First-principles data

When the Ta(W) defect (next to 2 Mo, 1 Nb and 5 W) in NbW₄Mo (C2/m) (substituted fraction x = 1/24) is calculated with GGA-PBEsol, the substitution energy is -0.2 eV.
We ran GGA-PBEsol on the S(P) defect (site 2 of 3) in In₇P₃As₃Sb (Imm2) (substituted fraction x = 1/6) and found that its substitution energy is -0.1 eV.
We ran HSE on the Cd(Al) defect (4-fold site) in MgInAlO₄ (Cm) (substituted fraction x = 1/4) (remark: doubtful: it includes the strain energy of another functional's geometry) and found that its substitution energy is 6.4 eV.
We ran HSE on Cd substituting for Na in NaHF2 (Pnnm) (1 in 8) (remark: doubtful: it includes the strain energy of another functional's geometry) and found that its substitution energy is 4.0 eV.
When the Cl(C) defect in Ni₆In₂C (P4/mmm) (substituted fraction x = 1/4) is calculated with GGA-PBEsol, the substitution energy is 1.4 eV.
When Si substituting for Sb (4-fold site) in LaCuPdSb2 (Cmme) (1 in 12) is calculated with GGA-PBEsol, the substitution energy is -0.1 eV.
When the As(S) defect (site 5 of 5) in ordered Mg₀.₄Cd₀.₄Zn₀.₂S (Imm2) (substituted fraction x = 1/15) is calculated with GGA-PBEsol, the substitution energy is 3.0 eV.
We ran rev-vdW-DF2 on the Lu(Ba) defect in ordered Ba₀.₅Ca₀.₅NiSi (P4mm) (substituted fraction x = 1/4) (remark: doubtful: it includes the strain energy of another functional's geometry) and found that its substitution energy is -0.3 eV.
When the Se(S) defect in Nb₂SC MAX phase (P6₃/mmc) (substituted fraction x = 1/8) is calculated with GGA-PBEsol, the substitution energy is 0.8 eV.
We ran PET-OMat-S (machine-learned potential) on the In(Ge) defect in VCo₆Ge (P4/mmm) (substituted fraction x = 1/4) and found that its substitution energy is 1.4 eV.
We ran LAK on Pb substituting for Sc in AlB2-type ScB2 (P6/mmm) (1 in 8) (remark: doubtful: it includes the strain energy of another functional's geometry) and found that its substitution energy is 6.5 eV.
We ran HSE on the In(Pb) defect (site 2 of 4) in ordered PbS₀.₁₂₅Te₀.₈₇₅ (P1̄) (substituted fraction x = 1/16) and found that its substitution energy is 0.6 eV.
We ran r2SCAN+D3(BJ)-ATM on V substituting for Ga in β-GaSe (P63/mmc) (1 in 16) (remark: doubtful: it includes the strain energy of another functional's geometry) and found that its substitution energy is 1.0 eV.
When Sr substituting for Ca in BaCaAg2Zn2 (C2/m) (1 in 4) is calculated with MACE-MPA-0 (machine-learned potential), the substitution energy is 0.2 eV.
When Ta substituting for Nb (site 2 of 4) in Nb4MoCN4 (P3m1) (1 in 16) is calculated with r²SCAN, the substitution energy is 0.0 eV.
When the P(O) defect (site 5 of 5) in Lu₂Si₂O₇ (lutetium pyrosilicate) (P2₁/m) (substituted fraction x = 1/28) is calculated with GGA-PBEsol, the substitution energy is 7.5 eV.
When the Si(P) defect in ordered GaP₀.₂₅As₀.₇₅ (P4̄m2) (substituted fraction x = 1/4) is calculated with PET-OMAD-S (machine-learned potential), the substitution energy is 1.3 eV.
We ran AM05 on the Hf(Na) defect (next to 8 Na) in ordered Na₀.₆₂₅Li₀.₃₇₅ (Im3̄m) (substituted fraction x = 1/20) (remark: doubtful: it includes the strain energy of another functional's geometry) and found that its substitution energy is 3.6 eV.
We ran PET-OMat-S (machine-learned potential) on Ge substituting for Cu in Cu (Fm-3m) (1 in 27) and found that its substitution energy is -0.1 eV.
When the In(Al) defect in BiRu₂AlO₆ (R3) (substituted fraction x = 1/4) is calculated with GGA-PBEsol, the substitution energy is 3.6 eV.
When Bi substituting for Sn in Au4In2SnSb (I4/mmm) (1 in 4) is calculated with r2SCAN+SOC (remark: doubtful: it includes the strain energy of another functional's geometry), the substitution energy is 0.4 eV.
We ran GGA-PBEsol on Rb substituting for Fr in FrScSe2 (P63/mmc) (1 in 8) and found that its substitution energy is -0.1 eV.
When the In(Pd) defect (4-fold site) in Sc₂IrPd₃Si₄ (C222) (substituted fraction x = 1/9) is calculated with GGA-PBEsol (remark: doubtful), the substitution energy is 2.4 eV.
We ran MACE-MPA-0 (machine-learned potential) on the Ni(Fe) defect in FePt₂Cu (Pmmm) (substituted fraction x = 1/8) and found that its substitution energy is 0.2 eV.
We ran r²SCAN on the Zr(Ti) defect (site 2 of 2) in Ti₃NbGe₈ (C222) (substituted fraction x = 1/6) and found that its substitution energy is -0.3 eV.
When the Sb(Se) defect (site 4 of 6) in ordered Hf₀.₇₅Ti₀.₂₅S₀.₅Se₁.₅ (P3m1) (substituted fraction x = 1/18) is calculated with r2SCAN+D3(BJ), the substitution energy is 2.9 eV.
When the Bi(Ta) defect (site 1 of 2) in Ta₂TiSiC₄ (P3m1) (substituted fraction x = 1/8) is calculated with PET-OMAD-S (machine-learned potential), the substitution energy is 4.5 eV.
When Cd substituting for V in Mg2VO4 (Fd-3m) (1 in 4) is calculated with GGA-PBEsol (remark: doubtful), the substitution energy is 3.0 eV.
We ran PET-OMat-S (machine-learned potential) on the Cs(Ba) defect (8-fold site) in Ba₄IrO₆ (R3̄c) (substituted fraction x = 1/16) and found that its substitution energy is 2.7 eV.
When Al substituting for Co (next to 4 Co and 8 Ir) in Ir5Co3 (Cmmm) (1 in 12) is calculated with r²SCAN, the substitution energy is -1.5 eV.
When the Y(In) defect (11-fold site) in Pt₂In₃ (P3̄m1) (substituted fraction x = 1/18) is calculated with SCAN (remark: doubtful: it includes the strain energy of another functional's geometry), the substitution energy is -1.7 eV.
When Fe substituting for V in CV2 (P-3m1) (1 in 18) is calculated with MS-B86bl (remark: doubtful: it includes the strain energy of another functional's geometry), the substitution energy is 1.4 eV.